Pb3ZrTi2O9 in P4mm, +0.8% uniaxial strain along [001]
functional: GGA-PBE
directionally averaged hole effective mass (harmonic mean): 0.637 m0
strain energy: 0.028 meV per atom
uniaxial stress (+ tensile, − compressive): 0.141 GPa

indium bismuthide in P4/nmm, [001] axis strained uniaxially by +2.4%
functional: GGA-PBE
avg. transverse strain ε_T: -0.663 %